First-principles data

With r2SCAN, we obtain for an In atom (bonded to 5 O and 1 H; to 6 O without the defect; 2.19 Å from the defect) at an O vacancy holding two H (charge +2; as one H on metal and a hydroxyl; the missing O was bonded to 2 In and 2 Ga; nearest metals Ga at 1.9 Å, In at 2.2 Å, In at 2.3 Å, Ga at 3.3 Å and Ga at 3.5 Å) in amorphous In-Ga mixed oxide with a molar In-to-Ga ratio of 2:1 (remark: not checked against measurements; a learned potential made the glass; without the cell's charged background, about 0.2 eV higher per unit of positive charge; with the core hole its sign may differ) an initial-state chemical shift of the In 1s binding energy from its mean in the defect-free film of 0.19 eV and a change in the atom's initial-state In 1s binding energy on introducing the defect of 0.59 eV.